First-principles data

According to PBEsol, H diffusing interstitially in 4H-silicon carbide (space group P6₃mc) (path: the lowest for long-range travel within one plane, charge +1) (remark: not checked against measurements) has a migration energy ΔEm of 0.45 eV.
According to DD-PBE0 + transition-state theory with r2SCAN prefactors, V_O in a-In-Ga-Zn-O (In:Ga:Zn = 5:1:3) (168-atom supercell, sample 4) (remark: a learned potential made the glass; not checked against measurements; corrected for the glass's own relaxation) has an activation energy Ea for diffusion of the defect with charge +2 between 100 and 400 °C of 1.73 eV and a base-10 logarithm of the diffusivity prefactor D0 in cm²/s in the +2 charge state, 100–400 °C of -1.2.